Calculated properties

According to PBEsol, CaOS₃Y₂ (#8) has a theoretical smallest direct gap of 2.503 eV.
According to MVS, Ba₂CaGeTe₄ (#10) has a theoretical band gap of 2.23 eV.
According to r2SCAN, C₂LiO₂ (#12) (biaxial ε_∥ = +2%, (010) plane) has a volume of 11.3 Å³/atom.
At the r2SCAN level, FrLiS (#63) shows a hole mass (harmonic mean over directions) of 1.384 m_e.
According to r2SCAN, Al₂Cu₂S₃Se (#5) (uniaxial strain ε = -1% along [010]) (remark: without LO-TO splitting) has a top optical phonon of 439 cm-1.
According to vdW-DF-cx, AuBr₃Rb₄ (#65) has a mean electron mass of 0.58 m_e.
At the SCAN level, CaLiMg (#107) shows a density of states within about 0.2 eV of the Fermi level of 0.623 states/eV per atom and a mean Fermi velocity of 4.989 10⁵ m/s.
At the HSE06 level, CdHgSe₄Zn₂ (#111) shows a volume of 26.0 Å³/atom.
According to GFN1-xTB (tight binding), Al₃As₃GaSb (#8) has a lowest optical phonon at the zone centre (negative if imaginary) of 10.88 cm⁻¹.
At the HSE06 level, Ba₂CaS₄Sr (#10) (uniaxial strain ε = +0.75% along [100]) (remark: without LO-TO splitting) shows a top optical phonon of 250 cm-1.
At the MACE-MPA-0 (machine-learned potential) level, AsBaBeH (#156) shows a bulk modulus of 57 GPa.
At the r2SCAN0 level, Al₂GaNP₂ (#44) (at a pressure of 3 GPa) shows a theoretical smallest direct gap of 2.267 eV.
At the SCAN+rVV10 level, Al4S2TeSe3 (P1) shows a hole mass (harmonic mean over directions) of 1.136 m_e and an energy of mixing from Al2SSe2 and Al2STe2 in the Imm2 structure of 11.72 meV/atom.
According to LDA, KLiSe (P4/nmm) has an energy of formation of -1.28 eV/atom.
According to HSE06, Cd₂Hg₃Se₅ (#160) (with the lattice vectors of Hg₃Zn₂Se₅) has a theoretical smallest direct gap of 0.458 eV.
According to SevenNet-0 (machine-learned potential), TaVIr6Al4 (I4/mmm) (-1.2% uniaxial strain along [001]) has a volume of 14.1 Å³/atom.